Task: estimate the r2SCAN meta-GGA result for BaMgTa2O6 (#225).
Answer: minimum principal-axis plasma energy ħω_p,min 5.03 eV, solar absorptivity of a planar surface 27 %, T_vis (daylight, 200 nm thick film) 5 %, R(633 nm) 89 %, plasmonic FOM (−Re ε/Im ε) at 633 nm 7.08 and reflectance difference between polarizations at 633 nm 0 points

Task: estimate the r2SCAN meta-GGA result for Tc4Pt5B (R3m).
Answer: net magnetic moment μ 0.0 Bohr magnetons per atom

Task: estimate the r2SCAN meta-GGA result for LuIn2 (P6/mmm).
Answer: E_form -0.4 eV per atom

Q: What does r²SCAN+rVV10 give for CsSiPTe (#82)?
A: The max. Brillouin FOM (n⁷p²/ρv) is 3535.3 10⁻⁹ m² s/kg and the orientation-averaged dn/dp is 133.52 10⁻³ per GPa.

Q: What does optB88-vdW give for In2NbS2 (#160)?
A: The E_form is -0.8 eV per atom.

Q: What does DFT (PBEsol) give for NaN3 (I4/mcm)?
A: The total (electronic + ionic) dielectric constant is 8.
In experiments on NaN3 (R-3m), the static permittivity is 6.4.

Task: estimate the r2SCAN meta-GGA result for α-UO3 (#164).
Answer: mass per unit volume 9.29 g/cm^3, ΔE vs. competing phases 66 meV/atom and E_coh 6.67 eV per atom
Experiment gives it a density of 7.3 g/cm³ (α, hexagonal).

Task: estimate the r2SCAN meta-GGA result for half-Heusler LuPdBi (#216).
Answer: mass per unit volume 11.30 g/cm^3, ΔE vs. competing phases -144 meV/atom, E_coh 4.53 eV per atom and density of states at the Fermi level 0.01 per eV per atom

Q: What does r²SCAN, Reuss's bound at 300 K give for Na2Sr2PbO5 (#2)?
A: The BR (300 K, r2SCAN) is 66 GPa.

Task: estimate the DFT (PBE) result for PtCuBe2 (#225).
Answer: E_form -0.5 eV per atom

Task: estimate the r²SCAN+rVV10 result for Na2TiTeO6 (Fm-3m).
Answer: net magnetic moment μ 0.0 Bohr magnetons per atom

Task: estimate the linear response in PBEsol result for Co2AlSi3 (#115).
Answer: total EPC strength 0.56